DFT results

Within r2SCAN on HSE06 geometries, the complex formed by Hf incorporated on the In sublattice and a native O interstitial in cubic indium sesquioxide (charge 0, spin 1/2, on the In site with 6 O at a mean 2.19 Å, about C1 symmetry, nucleus: In with 6 O at 2.10 to 2.23 Å, 2.1 Å from the atom with the most spin) (remark: this charge is never the stable one) is found to have an e²Qq/h of ¹¹⁵In of 179 MHz and an integrated spin magnetization in the atom's Voronoi volume of -0.005 electrons.